Simulation summary

compound & system & theory & shortest bond length from Ru to ammonia [Å] & longest bond length from Ru to ammonia [Å] & Ru–O_OH distance [angstrom] \\
\hline
Ru(NH₃)₅(OH)⁺ (aq) & octahedral, spin multiplicity 1 & B3LYP-D4/C-PCM with no outer waters & 2.150 & 2.158 & 2.155 \\